r2SCAN with HSE06 band edges predicts that K substituting for Ba (K(Ba)) in BaAg2MgV2O8 in P-3 (remark: further charges may be stable) has a charge-state transition level (0/-1) referenced to the VBM of 0.89 eV and a charge-state transition level (0/-1) under the CBM of 3.53 eV.

RPA+ on r2SCAN's orbitals predicts that interstitial Al (Al(i)) diffusion in orthorhombic disilicon dinitride oxide (+3 charge state) (remark: this method missed its lab check) has a ΔEm ([0 0 1] direction) of 0.80 eV.

r2SCAN with HSE06 band edges gives a Pr-site vacancy (VPr) in praseodymium indate perovskite (remark: further charges may be stable) an emission FWHM at 300 K for electron capture in charge state -2 of 0.60 eV.

r2SCAN+rVV10 predicts that lead monoxide in Fmm2 has an exfoliation energy of 11.9 meV/Å^2, an E_exf per atom of 36 meV atom⁻¹ and an exfoliation energy from a more stable stacking of 22.7 meV/Å^2.

r2SCAN+rVV10 with HSE06 band edges predicts that an O-site vacancy (VO) in Bi(HSeO3)(SeO3) in Cc (site 4a at 0.22 0.33 0.62) (remark: further charges may be stable) has a number of unpaired electrons per defect of charge +2 of 0.00, a number of unpaired electrons per defect of charge +1 of 1 and a number of unpaired electrons per defect of charge 0 of 0.00.

DFT-HSE06 gives Cu2CdSnSe2S2 (010) in Fmm2 (terminated by S over 2 Cu, from the bulk band edges) a VBM depth below vacuum of 6.1 eV.

DFT-HSE06 gives C on Si's site next to N on C's site in 4H-SiC in P63mc an E_bind (> 0 is attractive) for Fermi level at the valence band maximum of 0.06 eV, an E_bind (> 0 is attractive) for Fermi level in the middle of the gap of 0.06 eV, an E_bind (> 0 is attractive) for Fermi level at the conduction band minimum of 1.73 eV and an E_bind (> 0 is attractive) for neutral pair from neutral constituents of 1.43 eV.

DFT-HSE06 predicts that Co substituting for Mg (CoMg) in periclase (magnesia) has a charge-state transition level (+2/+1) referenced to the VBM of 0.32 eV, a charge-state transition level (+2/+1) under the CBM of 6.22 eV, a charge-state transition level (+1/0) referenced to the VBM of 1.63 eV, a charge-state transition level (+1/0) under the CBM of 4.91 eV, a charge-state transition level (0/-1) referenced to the VBM of 5.14 eV and a charge-state transition level (0/-1) under the CBM of 1.40 eV.